1. tetragonal BeZnGe2As4(1 0 2) (I-42m, tetragonal), As-terminated, with BeZnGe2As2 beneath: r²SCAN average surface stress (fxx + fyy)/2 (positive in tension) 0.6 N/m
2. monoclinic AgBSe2 (P2_1, monoclinic): r2SCAN+rVV10 volume per atom 21.4 Å^3/atom
3. monoclinic Nb2Te3 (C2/m, monoclinic), neutral vacancy on the Te sublattice (V(Te)), Wyckoff position 4i (0.38, 0, 0.85), Te-rich limit: r2SCAN+rVV10 defect formation energy 2.27 eV
4. corundum-type Mg4Ta2O9 (P-3c1, trigonal), antisite Mg on the Ta sublattice (Mg(Ta)): HSE (remark: further charges may be stable) charge-state transition level (-1/-2) referenced to the VBM 2.08 eV, charge-state transition level (-1/-2) under the CBM 3.97 eV, charge-state transition level (-2/-3) referenced to the VBM 2.40 eV, charge-state transition level (-2/-3) under the CBM 3.64 eV
5. monoclinic SbSe2(0 1 0) (C2/m, monoclinic), SbSe2-terminated, with SbSe2 beneath, from the bulk band edges: HSE ionization potential 5.35 eV
6. CdZnS2 (Pna21), Zn vacancy: r2SCAN with HSE06 band edges number of unpaired spins in charge state +2 0.00, number of unpaired spins in charge state 0 0.00, number of unpaired spins in charge state -1 1, number of unpaired spins in charge state -2 0.00
7. c-TiS2(1 1 0), terminated by half a plane of TiS2, with TiS2 beneath: r²SCAN surface relaxation Δz of the outer Ti atoms (relative to the slab center, outward positive) -0.52 Å, surface relaxation Δz of the outer S atoms (relative to the slab center, outward positive) 0.10 Å
8. triclinic C7H9Cl4Hg2NO(1 0 0) (P-1, triclinic), H-terminated, with Cl, O, H, Cl, C, H and HgC3H3 beneath: r2SCAN+rVV10 surface energy 0.19 J/m2
9. MnInO3 (P63/mmc), (10-10) surface, ending in MnO2 over In2O2: r2SCAN+U surface relaxation Δz of the outer O atoms (relative to the slab center, outward positive) -0.08 Å, surface relaxation Δz of the outer Mn atoms (relative to the slab center, outward positive) -0.27 Å
10. hexagonal La2O2S (P-3m1), O and S on each other's sites, charge: 0: r²SCAN total energy change on exchanging the positions of two nearby atoms 2.93 eV
11. orthorhombic Sr3AlSb3(2 0 1) (Cmce, orthorhombic), Sr-terminated, with Sb, Sr, Sb, Al, Sr, Sb and Sr beneath: r2SCAN+rVV10 surface relaxation Δz of the outer Sr atoms (relative to the slab center, outward positive) -0.29 Å
12. orthorhombic Ba2TiS4 (Pnma, orthorhombic), H at an interstitial site (H(i)), growth conditions giving the lowest defect formation energy: r2SCAN+rVV10 with HSE06 band edges defect formation energy ΔHD,q (q = +1, EF = EV) -0.23 eV, defect formation energy ΔHD,q (q = -1, EF = EV) 3.69 eV
13. orthorhombic Y4Mg2C(1 1 0) (Cmmm, orthorhombic), Y-terminated, with YC beneath and, on the other side, Mg-terminated, with Y beneath: r²SCAN average surface energy 1.14 J/m2, mean direction-averaged surface stress (tensile positive) 0.7 N/m
14. trigonal ordered CdSe0.5S0.5 (P3m1, trigonal), In atom occupying a Cd lattice site (In(Cd)), Wyckoff position 1b at (1/3, 2/3, 0.48): r2SCAN+rVV10 with HSE06 band edges charge-state transition level (+1/0) referenced to the VBM 1.71 eV, charge-state transition level (+1/0) under the CBM 0.02 eV
15. wurtzite GaN, Ge–Zn defect pair (Ge(Ga)–Zn(Ga)): HSE (remark: shallow levels aren't counted) sole stable charge state q 0 e
16. CaSc2S4 (Pnma), Sc vacancy, site 4c at 0.06 0.25 0.39: HSE (remark: further charges may be stable) charge-state transition level (+1/-1) referenced to the VBM 0.69 eV, charge-state transition level (+1/-1) under the CBM 1.57 eV, charge-state transition level (-1/-3) referenced to the VBM 1.09 eV, charge-state transition level (-1/-3) under the CBM 1.18 eV